Calculated properties

Task: estimate the r2SCAN meta-GGA result for CuAl2-type CuIn2 in I4/mcm.
Answer: lowest Γ-point phonon frequency excluding acoustic modes (imaginary reported as negative) 69.50 1/cm

Task: estimate the vdW-DF-cx result for KHBr2 in R-3m (-3.6% strain along [1-100], no Poisson relaxation).
Answer: lowest Γ-point phonon frequency excluding acoustic modes (imaginary reported as negative) 55.38 1/cm